Compound  Symmetry  expt.  Theory  ΔH$_f$ [eV atom⁻¹]
silver platinum selenide (Ag$_4$PtSe$_3$)  P2$_1$/c  -  r2SCAN+rVV10  -0.2
Ba$_3$Cu$_2$Ga intermetallic  P$\bar{3}$m1  -  r2SCAN  -0.2
titanium tantalum nitride (Ti$_2$TaN$_2$)  P$\bar{1}$  -  r2SCAN  -1.6
CoTi2WN5  Cmc21  -  r2SCAN  -0.8
tin molybdenum oxide (SnMo$_2$O$_5$)  P2$_1$/c  -  r2SCAN+rVV10  -2.0
AgNbO4  P-1  -  r2SCAN  -1.7
low cristobalite (SiO$_2$)  -  formation enthalpy -909.5 kJ/mol (α-cristobalite, 298 K)  PBE0  -2.9
ZrIrBi intermetallic  F$\bar{4}$3m  -  r2SCAN  -0.8